InRu$_2$Ta [Fm-3m] by r²SCAN → unit-cell edge length a 6.329 angstrom, ρ 13.04 g/cc, mean distance to the closest neighbouring atom 2.741 angstrom, minimum distance from Ru to its nearest neighbors 2.741 angstrom, longest Ru bond length in the first coordination shell 2.741 angstrom
C2Si3 [Imma], at 1.5 GPa by r²SCAN → unit-cell edge length a 3.165 angstrom, unit-cell parameter b 3.208 angstrom, length of lattice vector c 23.99 angstrom, ρ 2.952 g/cc, mean distance to the closest neighbouring atom 1.887 angstrom, minimum distance from Si to its nearest neighbors 1.889 angstrom